Computed values

DFT (PBE) run on Cl–Si(O)–Si–H dimers at +0.5% strain finished: strain and crowding energy = 0.94 eV per dimer, ionisation energy = 5.38 eV